DFT results

When the (1 0 0) surface of MgSiO3 (magnesium metasilicate) (space group C2/m, #12) (film thickness 12.3 Å) is calculated with PBEsol, the surface energy per unit area is 0.24 J/m².
We ran PBEsol on the (110) surface of RhPt (space group P4/mmm) (5.8 Å film) and found that its surface energy per unit area is 2.48 J/m².
We ran PBEsol on FeB-type hafnium monosilicide(0 1 0) (film thickness 7.5 Å) and found that its surface energy per unit area is 2.12 J/m².
We ran LDA on In2AlPSb2(11-20) (space group P3m1, #156) (film thickness 8.7 Å) (remark: doubtful: it includes the strain energy of another functional's geometry) and found that its surface energy per unit area is 0.44 J/m².
When the (010) surface of TiNbS4 (space group Cmmm) (8.4 Å film) is calculated with PBEsol, the surface energy per unit area is 0.37 J/m².
When the (010) surface of ZnSnPAs (space group Cc) (12.3 Å film) is calculated with PBE, the surface energy per unit area is 0.59 J/m².
We ran PBEsol on the (1 0 1) surface of Gd2O2Se (gadolinium oxyselenide) (space group I4/mmm, #139) (film thickness 7.3 Å) and found that its surface energy per unit area is 0.84 J/m².
When the (100) surface of SnSi2CGe2 (space group Imm2) (7.2 Å film) is calculated with MACE-MPA-0 (machine-learned potential), the surface energy per unit area is 0.79 J/m².
We ran r2SCAN on hcp ruthenium(0001) (space group P6_3/mmc, #194) (film thickness 8.5 Å) (remark: doubtful: it includes the strain energy of another functional's geometry) and found that its surface energy per unit area is 2.79 J/m².
When KSr2AsI2(11-20) (space group P-6m2, #187) (film thickness 9.0 Å) is calculated with RPBE+D3 (remark: doubtful: it includes the strain energy of another functional's geometry), the surface energy per unit area is 0.48 J/m².
We ran PBE on B2NP(11-20) (space group R3m, #160) (film thickness 7.2 Å) (remark: doubtful: it includes the strain energy of another functional's geometry) and found that its surface energy per unit area is 0.46 J/m².
When La4N2S3(1 0 0) (space group Pnnm, #58) (film thickness 13.6 Å) is calculated with PBE, the surface energy per unit area is 1.00 J/m².